Crystal  System  Method  Remark  Overall ΔE per removed atom [eV]
GaF₃ in the amorphous phase  reaction Ga* + 3 F* + C2H6(g) → Ga vacancy + GaF2(C2H5)(g) + HF(g) at a top Ga atom (originally bonded to 5 F), 1.39 nm² cell  RPBE//r²SCAN+rVV10  r2SCAN+rVV10 missed its lab check on which materials etch; one site of one small amorphous model  2.24
bare α-Al2O3(0001)  reaction Al* + 3 HCl(g) + N2H4(g) → Al vacancy holding 3 H + AlCl3(N2H4)(g) at a top Al atom (originally bonded to 3 O), 1.37 nm² cell  r²SCAN+rVV10  not checked against measurements  -3.20